Simulation summary

NbVN2 (P-6m2) by r2SCAN => D(E) averaged from about 0.4 eV below to about 0.4 eV above E_F 0.141 states/eV per atom
HfSe8Ti2Zr (No. 25), (001) plane strained biaxially by +2% by PBE+rVV10L (remark: doubtful: the average over energy may be far from the value at the Fermi level itself, and can even change the other way) => D(E) averaged from about 0.4 eV below to about 0.4 eV above E_F 0.328 states/eV per atom
Co6Pd (No. 164), (0001) plane strained biaxially by -0.75% by PBEsol (remark: doubtful) => D(E) averaged from about 0.4 eV below to about 0.4 eV above E_F 0.954 states/eV per atom, spin polarisation in the vicinity of the Fermi level -50.99 %
Zr3Ti4N7 (R3m), -1.5% uniaxial strain along [0001] by PBE => D(E) averaged from about 0.4 eV below to about 0.4 eV above E_F 0.394 states/eV per atom, strain energy E_s 2.689 meV/atom, uniaxial tensile stress (negative in compression) -5.338 GPa
Ge2Si2TiZr (No. 3), (001) plane strained biaxially by -0.5% by PBE => D(E) averaged from about 0.4 eV below to about 0.4 eV above E_F 0.375 states/eV per atom, strain energy E_s 0.754 meV/atom, average in-plane stress (σ_xx + σ_yy)/2 (tensile > 0) -1.308 GPa
Ge4HfSi4Ti2Zr (No. 21), uniaxial strain ∥ [010]: -1.5% by r2SCAN => D(E) averaged from about 0.4 eV below to about 0.4 eV above E_F 0.323 states/eV per atom, strain energy E_s 3.883 meV/atom, uniaxial tensile stress (negative in compression) -5.123 GPa
N3Ta2Zr (No. 187) by PBE => D(E) averaged from about 0.4 eV below to about 0.4 eV above E_F 0.382 states/eV per atom
Ruddlesden-Popper MoO4Sr2 by r2SCAN => D(E) averaged from about 0.4 eV below to about 0.4 eV above E_F 0.337 states/eV per atom
CoNi2Si8Ti (No. 65) by PBE => D(E) averaged from about 0.4 eV below to about 0.4 eV above E_F 0.373 states/eV per atom
Co3Ni2Si10 (No. 71), shear strain of +3.6% between the [001] and [100] directions by r2SCAN (remark: doubtful: the average over energy may be far from the value at the Fermi level itself, and can even change the other way) => D(E) averaged from about 0.4 eV below to about 0.4 eV above E_F 0.208 states/eV per atom
TaNb3Se8 (P2/m) by LDA => D(E) averaged from about 0.4 eV below to about 0.4 eV above E_F 0.635 states/eV per atom
RuCoAl2 (P4/mmm), P4/mmm order with 33% unlike pairs by PBEsol => D(E) averaged from about 0.4 eV below to about 0.4 eV above E_F 0.570 states/eV per atom
Al3CoNi2 (No. 123) by WC => D(E) averaged from about 0.4 eV below to about 0.4 eV above E_F 0.487 states/eV per atom, spin polarisation in the vicinity of the Fermi level 5.63 %, max. atomic spin moment m_s 0.325 Bohr magnetons
As3Ga3MgMn6 (No. 187), (0001) plane strained biaxially by +2.4% by PBEsol => D(E) averaged from about 0.4 eV below to about 0.4 eV above E_F 0.597 states/eV per atom, spin polarisation in the vicinity of the Fermi level -19.94 %, max. atomic spin moment m_s 2.268 Bohr magnetons
HfMn4Al8 (I4/mmm) by LDA => D(E) averaged from about 0.4 eV below to about 0.4 eV above E_F 0.676 states/eV per atom
NbO8TaW2 (No. 6) by WC => D(E) averaged from about 0.4 eV below to about 0.4 eV above E_F 0.392 states/eV per atom
Ba2Cu3LuO6 (No. 123), (110) plane strained biaxially by -1% by r2SCAN => D(E) averaged from about 0.4 eV below to about 0.4 eV above E_F 0.319 states/eV per atom, strain energy E_s 1.768 meV/atom, average in-plane stress (σ_xx + σ_yy)/2 (tensile > 0) -2.074 GPa
Co8Nb3Ta (No. 156), spin-polarized, FM by LDA => D(E) averaged from about 0.4 eV below to about 0.4 eV above E_F 1.470 states/eV per atom, spin polarisation in the vicinity of the Fermi level -2.51 %, max. atomic spin moment m_s 0.220 Bohr magnetons
Cu12GeSiSn2 (No. 42), (010) plane strained biaxially by -2% by PW91 => D(E) averaged from about 0.4 eV below to about 0.4 eV above E_F 0.254 states/eV per atom
Ga3N2P (No. 186) by PBE => D(E) averaged from about 0.4 eV below to about 0.4 eV above E_F 0.062 states/eV per atom
NbS8VW (No. 8), at a pressure of 2 GPa by r²SCAN+D3(BJ) => D(E) averaged from about 0.4 eV below to about 0.4 eV above E_F 0.252 states/eV per atom
I, two-dimensional structure by PBE => D(E) averaged from about 0.4 eV below to about 0.4 eV above E_F 0.525 states/eV per atom
TiNbS3Se (P3m1) by rev-vdW-DF2 => D(E) averaged from about 0.4 eV below to about 0.4 eV above E_F 0.586 states/eV per atom
Hf3ReS8 (No. 25) by PBE+D3(BJ) => D(E) averaged from about 0.4 eV below to about 0.4 eV above E_F 0.252 states/eV per atom